Calculated properties

According to MACE-MPA-0 (machine-learned potential), ZrSiN2O in Cc has a shear modulus (Hill average) of 38.89 GPa, a Young's modulus (Hill average) of 105.4 GPa, a Poisson's ratio (Hill average) of 0.355, a longitudinal speed of sound in a polycrystal of 7.059 km/s, a transverse speed of sound in a polycrystal of 3.347 km/s and an elastic Debye temperature of 448.4 K. According to r2SCAN, sodium octafluoroprotactinate in I4/mmm (-1.2% uniaxial deformation along [001]) (remark: without LO-TO splitting) has a highest zone-center phonon of 544 cm⁻¹.